First-principles data

Calculations on Na₃BiS₄ in I4̄2m, No. 121 (on the lattice of Ag3BiS4) with DFT (r2SCAN) yield a lowest optical phonon at the zone centre (negative if imaginary) of -46.10 cm⁻¹.
With DFT (r2SCAN), we obtain for Ba₃As₂P₄N₈O₆ in P1̄, No. 2 (+1.2% uniaxial strain along [001]) a lowest optical phonon at the zone centre (negative if imaginary) of 59.67 cm⁻¹, a mean electronic relative permittivity of 3.703 and a long-wavelength refractive index (mean over directions) of 1.924.
With DFT (PBEsol), we obtain for Hf2NbInC in P4/mmm a lowest optical phonon at the zone centre (negative if imaginary) of 116.4 cm⁻¹.
Calculations on Be₂STe in I4̄2d, No. 122 with GAM yield a lowest optical phonon at the zone centre (negative if imaginary) of 122.4 cm⁻¹, a mean electronic relative permittivity of 6.497, a long-wavelength refractive index (mean over directions) of 2.549 and a birefringence (extraordinary less ordinary index) of 0.008.
With HISS, we obtain for Ti₂W in I4/mmm, No. 139 (-1.5% biaxial strain in the (001) plane) a lowest optical phonon at the zone centre (negative if imaginary) of 177.2 cm⁻¹.
With PET-OMAD-S (machine-learned potential), we obtain for YLu₃Zr₂P₆ in Amm2, No. 38 a lowest optical phonon at the zone centre (negative if imaginary) of 54.15 cm⁻¹.
Calculations on BSi₂As in I4̄2d, No. 122 (-0.5% biaxial strain in the (100) plane) with hybrid DFT (HSE06) yield a lowest optical phonon at the zone centre (negative if imaginary) of 156.8 cm⁻¹.
Calculations on In₆NP₄As in P3m1, No. 156 (at 1 GPa) with GFN1-xTB (tight binding) yield a lowest optical phonon at the zone centre (negative if imaginary) of 11.92 cm⁻¹.
Calculations on Ba₂Cu₃AgO₄ in C2/m, No. 12 (-1% uniaxial strain along [010]) with DFT (r2SCAN) yield a lowest optical phonon at the zone centre (negative if imaginary) of 24.26 cm⁻¹, a mean electronic relative permittivity of 5.505 and a long-wavelength refractive index (mean over directions) of 2.346.
Calculations on Mn₂AlPb in I4mm, No. 107 with DFT (r2SCAN) (remark: doubtful: differences from other cells or methods may come from unequal k-meshes, smearings or other settings) yield a lowest optical phonon at the zone centre (negative if imaginary) of 63.79 cm⁻¹.
With rVV10, we obtain for Zr₂SnSe₃Te₃ in P3m1, No. 156 (on the lattice of Zr2TiSe3Te3) a lowest optical phonon at the zone centre (negative if imaginary) of 16.19 cm⁻¹.
With SevenNet-0 (machine-learned potential), we obtain for Li₂CdSnSe₂Te₂ in C2, No. 5 a lowest optical phonon at the zone centre (negative if imaginary) of 39.61 cm⁻¹.